a-Ti48Si12O40, generated by melt quenching / DFT-PBEsol (remark: a learned potential made the glass) / minimum Si–Si nearest-neighbour separation: 2.28 Å / minimum Si–O interatomic distance: 2.67 Å / minimum Si–Ti interatomic distance: 2.39 Å / minimum O–O nearest-neighbour separation: 2.40 Å / minimum O–Ti interatomic distance: 1.81 Å / minimum Ti–Ti nearest-neighbour separation: 2.55 Å
cubic cobalt monosilicide (P213, cubic), randomly distributed substitutional Co on Si sites, defect concentration 6% on the Si sublattice, 3.1 per 100 sites overall, FM starting configuration / DFT-PBEsol / d_min(Si–Si): 2.61 Å / shortest Si–Co distance: 2.21 Å / d_min(Co–Co): 2.33 Å
a-Mo60Si15O25, generated by melt quenching / DFT-PBEsol (remark: a learned potential made the glass) / minimum Si–Si nearest-neighbour separation: 2.43 Å / minimum Si–O interatomic distance: 1.60 Å / minimum Si–Mo interatomic distance: 2.31 Å / minimum O–O nearest-neighbour separation: 2.24 Å / minimum O–Mo interatomic distance: 1.90 Å / minimum Mo–Mo nearest-neighbour separation: 2.27 Å
cubic trichromium silicide (Pm-3n, cubic), randomly distributed substitutional Si on Cr sites, defect concentration 8% on the Cr sublattice, 6.2 per 100 sites overall, FM starting configuration / DFT-PBEsol / d_min(Si–Si): 2.29 Å / shortest Si–Cr distance: 2.22 Å / d_min(Cr–Cr): 2.18 Å